Simulation summary

Task: estimate the harmonic transition-state theory on optB88-vdW//rev-vdW-DF2 result for MoF5* → MoF4* + F* on Mo(110) precovered with 10.7 H/nm² (1.12 nm² cell) (remark: the same calculation in rev-vdW-DF2 missed its lab check on clean surfaces' barriers; may be too fast, as any rise to the separated fragments isn't counted).
Answer: log10 of the reactive sticking probability at 300 °C, assuming no blocking by the layer 0.0

Task: estimate the harmonic transition-state theory on r2SCAN+rVV10//rev-vdW-DF2 result for the reaction chd* → cyclo[CH2CHCHCHCHCH]* + H* on Ir(111) precovered with 1.9 (Cp) per nm² (1.61 nm² cell, chd: 1,3-cyclohexadiene) (remark: the same calculation in rev-vdW-DF2 missed its lab check on clean surfaces' barriers; the layer has a lower arrangement that the search missed; any barrier to entering the layer is left out; may be too fast, as any rise to the separated fragments isn't counted).
Answer: log10 of the reactive sticking probability at 300 °C, assuming no blocking by the layer 0.0

Task: estimate the harmonic transition-state theory on r2SCAN+rVV10//rev-vdW-DF2 result for the reaction Ru(CH2CHCHCH2)(PhEt)* → Ru(cyclo[C(CHCH3)CHCHCHCHCH])(CH2CHCHCH2)* + H* on Ru(0001) precovered with 7.5 CO per nm² (1.59 nm² cell, PhEt: ethylbenzene) (remark: the same calculation in rev-vdW-DF2 missed its lab check on clean surfaces' barriers; may be too fast, as any rise to the separated fragments isn't counted).
Answer: log10 of the reactive sticking probability at 300 °C, assuming no blocking by the layer 0.0

Task: estimate the harmonic transition-state theory on optB88-vdW//rev-vdW-DF2 result for the reaction Rh(C2H4)2(acac)* → Rh(C2H4)(acac)* + C2H4* on Rh(111) precovered with 11.4 Al per nm² (1.57 nm² cell, acac: acetylacetonate) (remark: the same calculation in rev-vdW-DF2 missed its lab check on clean surfaces' barriers; the layer has a lower arrangement that the search missed; the barrier may be far too high, as the path may not begin at the reactant's lowest pose; the surface itself rearranges; the search may have missed a lower arrangement of the layer; may be too fast, as any rise to the separated fragments isn't counted).
Answer: log10 of the reaction probability per gas-surface collision at 300 °C 0.0